compound & symmetry & system & theory & WF [eV] \\
\hline
Pt2Bi5 & C2/c & (100) surface & r²SCAN & 4.20 \\
Ti2Ge & P63/mmc & (10-12) surface & r²SCAN & 4.05 \\
rhombohedral Nb5W3 & R-3m & (01-18) surface plane & r²SCAN & 4.62 \\
orthorhombic Y3Cu4Si4 & Immm & (011) surface plane & r²SCAN & 3.66 \\
tetragonal La4BiTe3 & I4/mmm & (100) surface plane & r²SCAN+rVV10 & 2.92 \\
monoclinic Ti3NiSi3 & C2/m & (20-1) surface plane, spin-restricted & r²SCAN & 3.68 \\
B2 IrAl & - & (211) surface plane & GGA-PBEsol & 4.89 \\
tetragonal Zr2N & P42/mnm & (111) surface plane & r²SCAN+rVV10 & 3.95 \\